Crystal & Symmetry & Functional & Formation energy referenced to the R3m phases of MgSe and MgS [meV per atom] \\
\hline
Mg3Se2S & Pm & PBEsol & 5.580 \\